compound  symmetry  method  result
NbPd5Zn4  P4/mmm  DFT (r2SCAN)  electrons per atom (filled shells, Nb 4d) 4.2; band centre from the Fermi level (filled shells, Nb 4d) -2.24 eV; electrons per atom (filled shells, Pd 4d) 9.5; band centre from the Fermi level (filled shells, Pd 4d) -3.43 eV; electrons per atom (filled shells, Zn 3d) 10; band centre from the Fermi level (filled shells, Zn 3d) -7.50 eV
Cu5O(PO4)3  P21/m  hybrid DFT (HSE06)  computed band gap 0.00 eV
O$_2$Sb$_2$Se$_3$Sr$_2$  C2/m  r2SCAN + spin-orbit coupling  valence spin splitting 0.00 meV; valence spin splitting coefficient α 0.00 eV Å; conduction spin splitting 0.00 meV; conduction spin splitting coefficient α 0.00 eV Å
In$_2$PPd$_3$  Cmcm  DFT (r2SCAN)  formation energy -0.54 eV per atom